amorphous InGaZnO4 bearing 6.9 OH groups per square nanometer, surface Ga atom (bonded to 3 O, and to O of the adsorbate; 1.1 Å below the adsorbate-free surface's top heavy atom) beside the adsorbed product of the step O-GaMe2* + H2O → O-GaMe(OH)* + CH4 (earlier: GaMe3 binds at O-H and loses Me as CH4), θ = 0.86 nm⁻² by r2SCAN ΔSCF on r2SCAN+rVV10 geometries (remark: its lab check passed, but had no case like this; one small patch, and a learned potential made the glass; the surface is metastable, as it has a lower form; the product may have lower forms) => Ga 2p3/2 core-level shift with respect to the substrate line 0.81 eV, initial-state term of ΔE_B(Ga 2p3/2) relative to the substrate line 0.32 eV, final-state contribution to the Ga 2p3/2 core-level shift relative to the substrate peak 0.49 eV